DFT results

SiSn (I-4), -1.6% biaxial strain in the (001) plane by HSE06 hybrid DFT -> theoretical lowest direct band-gap energy E_dir 1.403 eV, total energy per atom referenced to zero strain 5.099 meV per atom, average in-plane stress (tensile positive) -1.966 GPa
L12 USn3 by MACE-MPA-0 (machine-learned potential) (remark: not the ground state) -> K0 83 GPa
Co2NiCu2Al5 (#8), on the lattice of Ru2NiCu2Al5 by GGA-PBEsol -> theoretical energy band gap 0.00 eV
Sc4CPb2 (#139) by HSE06 hybrid DFT -> atomic volume 21.5 Å3/atom
Ba2VO3 (#12) by HISS -> magnetic moment 0.00 μB per atom
Zr2Nb2Ge3 (#12), +1.5% biaxial strain in the (001) plane by r2SCAN meta-GGA -> atomic volume 18.9 Å3/atom
MgTi2O4 (Fd-3m), -3.6% biaxial strain in the (111) plane by DFT-LDA -> electronic DOS in a window of about ±0.4 eV centered on the Fermi energy 0.571 states/eV per atom
Cu8GaGe2 (#71) by PET-OMat-S (machine-learned potential) -> Hill shear modulus 34.15 GPa, Hill Young's modulus EH 93.18 GPa, Hill-averaged Poisson ratio 0.364, isotropic aggregate VP 4.405 km/s, transverse sound velocity vt of the polycrystalline aggregate 2.035 km/s, Debye characteristic temperature from elastic data 288.5 K
Sc2GeO4 (#227) by GGA-PBEsol -> theoretical energy band gap 1.93 eV
Cs2KTiF6 (Fm-3m), -0.75% biaxial strain in the (111) plane by r2SCAN meta-GGA (remark: doubtful: the cells may be in different spin or electronic states, so their differences needn't come from the stated change) -> electronic DOS in a window of about ±0.2 eV centered on the Fermi energy 0.559 states/eV per atom, total energy per atom referenced to zero strain -8.454 meV per atom
Ca2MgAg4Ga3 (#115) by PET-OMat-S (machine-learned potential) (remark: doubtful: it relaxed to a cell whose proportions differ from the given one's by over 8%) -> lowest q = 0 optical phonon frequency ν_opt (minus sign if imaginary) 43.10 cm^-1
La2NiO4 (#139) by PBEsol+DMFT (remark: not the ground state) -> max. long-lived d moment (PM state) 1.826 Bohr magnetons, maximum instantaneous local moment of a d shell 1.880 Bohr magnetons
D022 VAl3 by optPBE-vdW -> theoretical energy band gap 0.00 eV
Y3Sb2Se (#71) by HSE12s+SOC -> theoretical energy band gap 0.00 eV
BaAuSeF (#129) by GGA-PBEsol -> E_f -1.94 eV atom⁻¹
C7BrF4N (Pna21), at 3 GPa by r2SCAN+D3(BJ) -> CBM effective mass 2.80 m_0
V2RhPt (#65) by r2SCAN meta-GGA -> electronic DOS in a window of about ±0.2 eV centered on the Fermi energy 0.852 states/eV per atom, mean magnitude of the group velocity on the Fermi surface 4.234 10⁵ m/s, Hill shear modulus 128.1 GPa, Hill Young's modulus EH 330.2 GPa, Hill-averaged Poisson ratio 0.289, isotropic aggregate VP 5.978 km/s
W6IrRh (#200) by GGA-PBEsol -> Hill-averaged Poisson ratio 0.319, isotropic aggregate VP 5.165 km/s, transverse sound velocity vt of the polycrystalline aggregate 2.664 km/s, Debye characteristic temperature from elastic data 357.8 K
Ti2Ge (#140) by BEEF-vdW (remark: doubtful: it includes the strain energy of another functional's geometry) -> E_f -0.53 eV atom⁻¹
BaSrPCl (#160) by GGA-PBEsol -> theoretical energy band gap 1.21 eV
Ta6PdSn (#143) by GGA-PBEsol (remark: doubtful: the average over energy may be far from the value at the Fermi level itself, and can even change the other way) -> electronic DOS in a window of about ±0.4 eV centered on the Fermi energy 1.020 states/eV per atom
LaAlP2O6 (#166) by MACE-MPA-0 (machine-learned potential) (remark: without LO-TO splitting) -> highest phonon wavenumber at q = 0 (without LO–TO splitting) 873 cm^-1
MoCr4Al (#216), +0.75% uniaxial strain along [110] by SCAN -> theoretical energy band gap 0.00 eV
InTe2 (#164) by DFT-LDA -> electronic DOS in a window of about ±0.2 eV centered on the Fermi energy 0.527 states/eV per atom, mean magnitude of the group velocity on the Fermi surface 8.275 10⁵ m/s